vacuum-separated HfO2 (001) slab containing 6 cation layers and constructed from the monoclinic structure (space group P21/c), 2 added O (peroxo) per side per 26 Å² cell by r2SCAN+rVV10 (remark: not checked against measurements) -> mean bond length of peroxide O bound to 2 cations (at the surface) 2.13 Å, mean Bader charge of peroxide O bound to 2 cations (at the surface) -0.69 e
free-standing (001) slab of polar orthorhombic (Pca21) ZrO2 with 6 cation layers, polar axis c, with 1 × (O added as a peroxide) on each face per 27 Å² cell, faces named by its polarization as cut by r2SCAN+rVV10 (remark: not checked against measurements; the film left that phase as it relaxed, and what it became depends on the search) -> mean bond length of peroxide O bound to 2 cations (at the polarization's negative face) 2.24 Å, mean Bader charge of peroxide O bound to 2 cations (at the polarization's negative face) -0.70 e